1. YCsO2 (P63/mmc, No. 194): DFT (PBEsol) (remark: without LO-TO splitting) highest zone-center phonon frequency 506 cm-1
2. Co4SiGe (P4/mmm, No. 123): r2SCAN-L (remark: doubtful) spin polarisation near the Fermi level -22.19 %, largest spin moment on one atom 0.197 μB
3. Sc3HfAl2C2 (P3m1), on the lattice of Sc3HfSn2C2: DFT (r2SCAN) calculated band gap 0.0 eV
4. Nb5Mo3 (P4/mmm), at 1.5 GPa: hybrid DFT (HSE06) density of states within about 0.2 eV of the Fermi level 0.702 states/eV per atom
5. BaMgZn2 (Amm2, No. 38): optPBE-vdW formation energy -0.2 eV/atom
6. Mg2Zn2SeTe3 (Cm, No. 8), constrained to the Mg2Zn2STe3 lattice: r2SCAN+D3(BJ)-ATM mean electronic relative permittivity 6.047, long-wavelength refractive index (mean over directions) 2.459
7. GeBiTe2Se (C2, No. 5): DFT-LDA volume 30 Å³/atom
8. Pd3TeS5 (Cm, No. 8): SCAN+rVV10 formation energy -0.4 eV/atom